{"formula": "TaON(100) covered by Sr3P2O8(01-12)", "xc": "r2SCAN+rVV10", "interfacial work of separation [J/m^2]": 0.598, "shortest interatomic distance across the interface [angstrom]": 2.00, "interface dipole potential step ΔV [eV]": -1.20}
{"formula": "Mg(OH)2/MoS2 van der Waals heterostructure", "xc": "HSE06 with r2SCAN's spin-orbit shift", "theoretical band gap of MoS2 [eV]": 2.07, "theoretical band gap of Mg(OH)2 [eV]": 4.69}
{"formula": "HfSiO4(110) covered by Au(100)", "xc": "r2SCAN+rVV10", "shortest interatomic distance across the interface [angstrom]": 2.49, "interface dipole potential step ΔV [eV]": 0.588}
{"formula": "La2BiO2(101)/cubic GeTe(111) Schottky contact", "xc": "r2SCAN+rVV10 with HSE06 band edges", "remark": "this method failed a lab check: a barrier's change between two metals on one substrate", "Φ_Bn [eV]": -0.124, "Φ_Bp [eV]": 0.405}
{"formula": "P42/nmc HfO2(100) on I-42m NiSi3P4(102)", "xc": "r2SCAN+rVV10 with HSE06 band edges", "barrier height for holes going from HfO2 to NiSi3P4 [eV]": -4.81, "barrier height for electrons going from NiSi3P4 to HfO2 [eV]": 0.582}
{"formula": "Ni/Si(111)", "xc": "r2SCAN", "areal energy density of the interface [J/m^2]": -1.68}
{"formula": "PbO(100) covered by Co2AlSi2(01-11)", "xc": "r2SCAN+rVV10", "shortest interatomic distance across the interface [angstrom]": 2.89, "interface dipole potential step ΔV [eV]": 0.724}
{"formula": "β-In0.5Al0.5GaO3/β-Ga1.25Al0.75O3 heterojunction, strained to β-Ga2O3 (010)", "xc": "a dielectric-dependent hybrid + SOC", "barrier height for electrons going from β-In0.5Al0.5GaO3 to β-Ga1.25Al0.75O3 [eV]": 0.878, "theoretical band gap of β-In0.5Al0.5GaO3 [eV]": 4.69, "theoretical band gap of β-Ga1.25Al0.75O3 [eV]": 5.78}
{"formula": "WC(11-20) covered by YCu5(0001)", "xc": "r2SCAN+rVV10", "interfacial work of separation [J/m^2]": 3.79, "shortest interatomic distance across the interface [angstrom]": 2.18, "contact potential difference Φ(YCu5) − Φ(WC) [eV]": -0.698}
{"formula": "β-W(110)/cubic SrZrO3(110) Schottky contact", "xc": "r2SCAN+rVV10 with HSE06 band edges", "remark": "this method failed a lab check: a barrier's change between two metals on one substrate", "Φ_Bn [eV]": 1.14, "Φ_Bp [eV]": 3.71}
{"formula": "Ca2SiO4(100) covered by MgCN2(01-12)", "xc": "r2SCAN+rVV10", "interfacial work of separation [J/m^2]": 1.06, "shortest interatomic distance across the interface [angstrom]": 2.15, "interface dipole potential step ΔV [eV]": 2.21}
{"formula": "Ge/Si0.46875Ge0.53125 on Si0.3125Ge0.6875(110)", "xc": "HSE06 + SOC", "barrier height for electrons going from Ge to Si0.46875Ge0.53125 [eV]": -0.0838, "barrier height for holes going from Ge to Si0.46875Ge0.53125 [eV]": 0.437, "theoretical band gap of Ge [eV]": 0.624, "theoretical band gap of Si0.46875Ge0.53125 [eV]": 0.977}
{"formula": "R-3m KDyS2(10-14) on F-43m GaAs(110)", "xc": "r2SCAN+rVV10", "interfacial work of separation [J/m^2]": 0.537, "shortest interatomic distance across the interface [angstrom]": 2.43, "interface dipole potential step ΔV [eV]": -1.33}
{"formula": "AlAs(110) covered by SrNbO3(100)", "xc": "r2SCAN+rVV10", "shortest interatomic distance across the interface [angstrom]": 1.80, "interface dipole potential step ΔV [eV]": -1.63}
{"formula": "monolayer ZrS2 on Cu(110)", "xc": "r2SCAN+rVV10 with HSE06 band edges", "remark": "this method failed a lab check: a barrier's change between two contacts, against spectra", "Φ_Bn [eV]": 0.334, "Φ_Bp [eV]": 1.65}
{"formula": "Cu(001)/Sr-terminated SrHfO3(010) (orthorhombic perovskite structure) interface", "xc": "r2SCAN+rVV10", "interfacial separation [angstrom]": 2.32}